First-principles data

TiBaAsPS$_{8}$ (P3)
functional: DFT-PBEsol
average electron effective mass: 0.97 m_e

Cd2SiTe4 (I-42m)
functional: DFT-PBEsol
remark: doubtful
average electron effective mass: 0.16 m_e

BiZn$_{3}$Sr$_{3}$As$_{2}$H$_{3}$ (R3)
functional: MGGAC
average electron effective mass: 0.33 m_e

InAlB2N4 (Pm)
functional: DFT (LDA)
average electron effective mass: 0.41 m_e